Simulation summary

## a shorted capacitor of wurtzite Al0.67Sc0.33N (0001) between Pt(111) electrodes, 8 cation planes thick, ordered alloy with zigzag chains of the rarer cation, fcc Pt strained to fit the film, abrupt single-domain model, with Ga in place of all the outermost cations at its top interface, polarized away from the top interface, at the interface that the polarization points away from
r2SCAN+rVV10 results
remark: not checked against measurements
areal density of contacts from the film's N to the electrode's Pt: 10.9 per nm²
shortest length of contacts from the film's N to the electrode's Pt: 2.10 Å
mean length of contacts from the film's N to the electrode's Pt: 2.14 Å
areal density of contacts from the film's Ga to the electrode's Pt: 14.5 per nm²
shortest length of contacts from the film's Ga to the electrode's Pt: 2.66 Å
mean length of contacts from the film's Ga to the electrode's Pt: 2.96 Å